DFT results

We ran DFT-r2SCAN on the (010) surface of cotunnite-type CaH2 (Pnma) (5.3 Å film) and found that its specific surface energy is 0.75 J m-2. We ran DFT-r2SCAN on a two-dimensional (2D) nanosheet of alpha-titanium tribromide (2 layers) and found that its net magnetization is 0.25 μB/atom. When a (11-20)-oriented surface of L11 PtCo (#166) (5.4 Å film) is calculated with DFT-PBE, the mean nearest-neighbor separation is 2.505 Å, the geometric slab thickness excluding atomic radii is 4.019 Å and the min. internuclear distance is 2.455 Å. We ran DFT-PBE on an In_Zn center in ordered Mg0.5Zn0.5F2 (#65) (1 in 4) and found that its a is 6.852 Å, its cell length b is 6.834 Å, its c-axis length is 3.186 Å, its average nearest-neighbor distance at the 6-coordinate dopant site is 2.257 Å and its ΔV_atom/V_atom is 5.617 %. We ran DFT-PBEsol on Si4Ge3C (#215) and found that its volume is 18.1 Å³ per atom. When the (11-20) surface of WC-type MoN (P-6m2) (5.7 Å film) is calculated with PET-OMat-S (machine-learned potential), the specific surface energy is 1.65 J m-2. We ran r2SCAN+D3(BJ) on the (010) surface of MgIn2 (C2/m) (6.5 Å film) and found that its calculated band gap is 0.00 eV. As measured, TaSi2 (P6422) has a = 4.784 Å (hexagonal) and a density of 9140 kg/m³, or 9.14 g/cm³ (C40). When C40 tantalum disilicide (#181) is calculated with DFT-PBE, the a is 4.811 Å, the c-axis length is 6.602 Å, the mass density is 8.925 g/cm^3, the mean nearest-neighbor separation is 2.586 Å and the min. internuclear distance is 2.569 Å.